DFT results

(31-1)-oriented Ir1 Pt4 Rh6 surface (C2/m, monoclinic) by RPBE -> nitrogen adsorption energy calculated with the RPBE functional -0.31 eV, oxygen adsorption energy calculated with the RPBE functional 0.20 eV, RPBE adsorption energy difference E_ads(N) − E_ads(O) -0.51 eV
(010)-oriented Al2 Ni1 Tb1 surface (Cmcm, orthorhombic) by RPBE -> nitrogen adsorption energy calculated with the RPBE functional -1.41 eV
V3ReRu4Ge2 (R-3m), (0001) surface by RPBE -> nitrogen adsorption energy calculated with the RPBE functional -0.62 eV
(111)-oriented B2 Pr1 Rh2 surface (Fddd, orthorhombic) by RPBE -> nitrogen adsorption energy calculated with the RPBE functional -1.32 eV
(110)-oriented C2 Ni1 Th2 surface (I4/mmm, tetragonal) by RPBE -> nitrogen adsorption energy calculated with the RPBE functional -0.64 eV
(10-10)-oriented B2 Dy1 Ru3 surface (P6/mmm, hexagonal) by RPBE -> nitrogen adsorption energy calculated with the RPBE functional -1.29 eV
(010)-oriented beta-WB surface by RPBE -> nitrogen adsorption energy calculated with the RPBE functional -0.89 eV, oxygen adsorption energy calculated with the RPBE functional -0.39 eV, RPBE adsorption energy difference E_ads(N) − E_ads(O) -0.49 eV
(10-11)-oriented Dy1 P1 Pt1 surface (P-6m2, hexagonal) by RPBE -> nitrogen adsorption energy calculated with the RPBE functional -0.28 eV